{"formula": "MgZnSe2", "sg": "Pmn2_1, no. 31", "case": "constrained to the MgCdSe2 lattice", "xc": "HSE06", "lowest optical phonon at the zone centre (negative if imaginary) [cm⁻¹]": -29.12}
{"formula": "Rb2PI5", "sg": "I4mm", "xc": "HISS", "theoretical band gap [eV]": 2.70}
{"formula": "SrAgLaIn", "sg": "P4mm, no. 99", "xc": "HSE06", "remark": "doubtful", "mean Fermi velocity [10⁵ m/s]": 4.065}
{"formula": "Ca2Al2Se5", "sg": "P-3m1, no. 164", "case": "biaxially strained by +1% in the (0001) plane", "xc": "HSE06+D3", "theoretical band gap [eV]": 1.63}
{"formula": "BeO", "sg": "P42/mnm", "xc": "HSE06+BSE", "binding energy of the lowest direct exciton [eV]": 0.754, "energy of the lowest bright exciton [eV]": 8.543, "refractive index at 589 nm with excitons": 1.741, "experiment": "BeO (hexagonal, P63mc): refractive index 1.72 (at 589 nm); BeO (wurtzite, P63mc): exciton binding energy 175 meV"}
{"formula": "SrPtGe3", "sg": "I4mm, no. 107", "case": "uniaxial strain ε = +1.2% along [001]", "xc": "PET-MAD-S 1.6 (machine-learned potential)", "energy relative to the unstrained cell [meV/atom]": 0.896, "uniaxial stress, positive in tension [GPa]": 1.148}
{"formula": "MgSnF6", "sg": "R-3, no. 148", "xc": "r2SCAN", "lowest optical phonon at the zone centre (negative if imaginary) [cm⁻¹]": 111.2, "mean electronic relative permittivity": 2.021, "long-wavelength refractive index (mean over directions)": 1.422, "birefringence (extraordinary less ordinary index)": 0.003}
{"formula": "Ni4Zn3Al", "sg": "I4/mmm", "xc": "LDA", "density of states within about 0.2 eV of the Fermi level [states/eV per atom]": 0.349}
{"formula": "WAu6Sn", "sg": "P4/mmm, no. 123", "xc": "r2SCAN", "volume [Å³/atom]": 18.0}
{"formula": "IrZn2Ge", "sg": "P63/mmc", "xc": "HSE06", "theoretical band gap [eV]": 0.00}
{"formula": "Zr2AuZn", "sg": "Pmm2, no. 25", "xc": "PET-OMat-S (machine-learned potential)", "formation energy [eV/atom]": -0.38}
{"formula": "InAlN2", "sg": "R3m, no. 160", "xc": "PBEsol+D3", "volume [Å³/atom]": 12.9}
{"formula": "MgY3C", "sg": "Pm-3m, no. 221", "xc": "HSE06", "density of states within about 0.2 eV of the Fermi level [states/eV per atom]": 0.748}
{"formula": "Ba3BeN2S", "sg": "P4/mmm, no. 123", "xc": "HSE06", "theoretical band gap [eV]": 0.95}
{"formula": "Cd2Zn2SeS3", "sg": "C2", "xc": "PBEsol", "volume [Å³/atom]": 22.5}
{"formula": "CaZnSi", "sg": "I4_1md, no. 109", "xc": "HSE06", "formation energy [eV/atom]": -0.38}
{"formula": "fluorite-type SrCl2", "xc": "evGW0@r2SCAN", "theoretical band gap [eV]": 8.01, "experiment": "band gap 7.5 eV"}
{"formula": "Hf3Co4Zn", "sg": "R-3m, no. 166", "xc": "PBEsol+DMFT", "largest lasting moment of a d shell in the paramagnet [μB]": 0.462, "largest instantaneous moment of a d shell [μB]": 1.472, "mass enhancement of the quasiparticles": 1.697}
{"formula": "Ge2SiC", "sg": "Pmm2, no. 25", "case": "biaxially strained by -1.5% in the (001) plane", "xc": "PET-MAD-S 1.6 (machine-learned potential)", "remark": "doubtful: it relaxed to a cell whose proportions differ from the given one's by over 8%", "volume [Å³/atom]": 15.6}
{"formula": "RbLiCdS2", "sg": "I-4m2, no. 119", "xc": "HSE06", "theoretical band gap [eV]": 3.04}
{"formula": "T′-La2CuO4", "case": "biaxially strained by +1% in the (001) plane", "xc": "r2SCAN", "remark": "doubtful", "resistivity from phonons at 300 K (along c) [μΩ cm]": 69650}
{"formula": "V2PdN", "sg": "R3m, no. 160", "xc": "PET-OMAD-S (machine-learned potential)", "elastic constant C44 [GPa]": 67.48, "Poisson's ratio (Hill average)": 0.337, "longitudinal speed of sound in a polycrystal [km/s]": 6.271, "transverse speed of sound in a polycrystal [km/s]": 3.111, "elastic Debye temperature [K]": 463.6}
{"formula": "RaPbSe2", "sg": "R-3m, no. 166", "xc": "PET-MAD-S 1.6 (machine-learned potential)", "lowest optical phonon at the zone centre (negative if imaginary) [cm⁻¹]": 45.59}
{"formula": "Fe2Co", "sg": "Fd-3m, no. 227", "xc": "HSE06", "remark": "doubtful", "formation energy [eV/atom]": 0.11}